## hafnium tin telluride (HfSnTe4) in Cmc2_1
DFT-HSE06 results
calculated VBM–CBM gap: 0.50 eV

## calcium lead vanadium oxide (Ca3PbV12O32) in C2/m
DFT-HSE06 results
cell volume per atom: 13.7 Å^3/atom

## Y2Cu2Ag in Cmmm
r2SCAN+rVV10 results
magnetization M: 0.00 μB per atom

## bismuth indium telluride (Bi2In2Te5) in P-3m1, (0001) surface
r2SCAN+rVV10 results
surface energy γ: 0.17 J/m^2

## chalcopyrite silver aluminum selenide, neutral vacant selenium site (Va_Se)
DFT-HSE06 results
change in net spin moment caused by a single vacancy: 0.00 Bohr magnetons

## magnesium zinc tin arsenide (MgZnSn2As4) in I-4, indium substituting for tin (In_Sn)
a hydrogen-like model (on r2SCAN+rVV10's band mass) results
remark: a hydrogen-like estimate
acceptor level above the VBM: 0.02 eV
depth ΔE of the deepest defect level from the closer of E_c and E_v: 0.02 eV

## Sb2TeS2 in Pnma
DFT-HSE06 results
calculated VBM–CBM gap: 1.76 eV

## Na3GdI3Br3 in R3
r2SCAN+U, at the ground state's structure results
predicted Ce³⁺ 5d level position below the host CBM: 0.71 eV

## Ba2CdO3 in C2/c
DFT-HSE06 results
calculated VBM–CBM gap: 3.46 eV

## intermetallic TiW8 in R-3, slab: large
DFT-r2SCAN results
DFT-r2SCAN H2O adsorption energy: -0.85 eV
DFT-r2SCAN NH3 adsorption energy: -1.12 eV
E_ads(H2O) − E_ads(NH3) (r2SCAN): 0.262 eV

## SnWO4 in Pnna, element: Li
DFT-HSE06 results
mean binding energy of lithium atoms in the host's interstices: 1.51 eV
V_avg for Li intercalation: 1.51 V
volume increase of the Li-filled structure relative to the unfilled host: 11.5 %
calculated E_g (Li-filled): 1.14 eV

## Mg2TeSe in R3m
r2SCAN+rVV10 results
ρ_calc: 3.58 g cm⁻³
energy above the convex hull of competing phases: 38 meV atom⁻¹
atomisation energy per atom: 3.42 eV per atom

## YP5 (yttrium pentaphosphide) in P2_1/m
DFT-r2SCAN results
ρ_calc: 3.30 g cm⁻³
atomisation energy per atom: 4.17 eV per atom

## calcium bismuth oxide (Ca4Bi2O) in I4/mmm, (001) surface
DFT-r2SCAN results
ionisation energy: 3.72 eV

## BiNbO4 (bismuth niobate) in I4_1/a
r2SCAN+rVV10 results
magnetization M: 0.00 μB per atom

## wurtzite BeO in P63mc
DFT-r2SCAN results
G-modulus: 167 GPa
modulus of elasticity: 402 GPa
expt.: shear modulus = 167 GPa (wurtzite), Young's modulus = 352 GPa (fibre, tensile modulus)

## niobium rhenium boride (Nb2ReB2) in P4/mbm, (301) surface
DFT-r2SCAN results
workfunction: 4.30 eV

## sodium aluminum arsenide (Na3AlAs2) in Ibam
DFT-r2SCAN results
formation energy per atom: -0.66 eV per atom

## GdTeBr in Pmmn
DFT-r2SCAN results
ρ_calc: 5.43 g cm⁻³
energy above the convex hull of competing phases: 12 meV atom⁻¹
atomisation energy per atom: 4.39 eV per atom

## intermetallic LiCaAu5 in I-4m2
DFT-r2SCAN results
formation energy per atom: -0.54 eV per atom

## Nb3Al (triniobium aluminide) in Cmcm, (110) surface
DFT-r2SCAN results
workfunction: 4.12 eV

## neodymium gallium oxide (Nd3GaO6) in Cmc2_1
DFT-r2SCAN results
G-modulus: 56 GPa
modulus of elasticity: 148 GPa

## sodium nickel oxide (Na2Ni3O5) in C2/m
r2SCAN+U results
cell volume per atom: 9.6 Å^3/atom

## CaV2O6 (calcium metavanadate) in C2/m
DFT-r2SCAN results
hole polaron level above the VBM: 1.40 eV
STH binding energy: 0.50 eV
O-centered hole polaron level depth: 1.40 eV

## titanium vanadium carbide (TiV2C3) in C2/m
DFT-r2SCAN results
γ (most stable face and termination, C-rich limit): 1.47 J/m^2
WF of the most easily formed facet in its most stable termination at the carbon-rich chemical potential limit: 4.03 eV

## orthorhombic LaInO3 in Pnma
G₀W₀@r2SCAN results
calculated E_g (G0W0): 4.78 eV

## lanthanum ruthenium boride (LaRu2B2) in Fddd, (111) surface
the study of adsorption in HSE06+D4 (starting from r2SCAN's structures) results
H adsorption energy (HSE06+D4): -1.04 eV

## polar orthorhombic hafnium oxide in Pca2_1, helium interstitial defect (He_i)
DFT-r2SCAN results
He–host binding energy for a single guest atom: -1.81 eV
excess volume of the cell with one added He atom over the pristine cell: 4.0 Å^3
ΔM_tot of the cell on adding one He atom: 0.00 Bohr magnetons

## CaB2C6 in Fmm2
an optimally tuned hybrid results
calculated VBM–CBM gap: 0.99 eV

## MgZnSn2O6 in R3, neutral Zn vacancy
DFT-r2SCAN results
change in net spin moment caused by a single vacancy: 1.99 Bohr magnetons

## yttrium bismuth cobalt oxide (Y16Bi15CoO48) in P1
DFT-r2SCAN results
cell volume per atom: 16.0 Å^3/atom

## TiNbSbO6 in P-1
r2SCAN+U results
remark: the crystal is unstable
reaction energy for O2 evolution: 5.16 eV per molecule